{"formula": "amorphous InGaZnO4 of low density (4.75 g/cm³)", "case": "O atom (bonded to 2 In and 1 Ga; 2.80 Å from the defect) at an O vacancy (charge 0; the missing O was bonded to 2 In and 1 Zn; nearest metals Zn at 1.6 Å, In at 1.9 Å, In at 2.5 Å, Ga at 3.0 Å and Ga at 3.5 Å)", "xc": "r2SCAN meta-GGA", "remark": "such values missed their lab check; a learned potential made the glass", "¹⁷O quadrupolar coupling constant C_Q [MHz]": 5.85, "asymmetry parameter of the nuclear quadrupole interaction": 0.11}